r²SCANh predicts that K2CuGaS3 in C2/m has an enthalpy of formation of -1.1 eV per atom.
DFT (r2SCAN) gives KLiPt4Al8 in R-3m a density ρ of 6.73 g/cm^3, a decomposition energy ΔEd (compound minus competing phases) of 43 meV/atom, an E_coh per atom of 4.69 eV per atom and a DOS at EF of 0.34 per eV per atom.
DFT (r2SCAN) predicts that NbPt3 in I4/mmm has a magnetic moment per atom of 0.0 μB/atom.
DFT (r2SCAN) predicts that CaPb3 in Pm-3m has a bulk modulus B0 of 42 GPa.
DFT (r2SCAN) gives MgSnF6 in R-3 an effective mass of electrons of 0.70 m_0.
r²SCAN+rVV10 predicts that LiBi4S7 in P-3m1 (remark: the magnetic order is undecided) has a largest local moment of 0.07 Bohr magnetons, a μ_0M_s of 0.01 T and a magnitude of the spin polarization at the Fermi level of 6 %.
DFT (r2SCAN) predicts that TlBa2F7 in P2_1/c has a G of 27 GPa and a Young's modulus of 70 GPa.
DFT (PBEsol) predicts that Ca3Al2Ge3O12 in Ia-3d has a volume per atom of 11 Å³/atom.
DFT (r2SCAN) gives SrRu2Sb2 in I4/mmm a density ρ of 7.80 g/cm^3, a decomposition energy ΔEd (compound minus competing phases) of 48 meV/atom, an E_coh per atom of 4.40 eV per atom and a DOS at EF of 0.31 per eV per atom.
DD-r²SCANH with spin-orbit coupling predicts that Ca2ThBrF5 in R-3m has a theoretical bandgap of 1.9 eV.
r²SCAN+rVV10 predicts that a PdAlTe2(102) slab in I-42d has a surface energy of 0.2 J/m2.
hybrid DFT (HSE06) predicts that TlGa8Al7As16 in I-42m has a theoretical bandgap of 1.6 eV.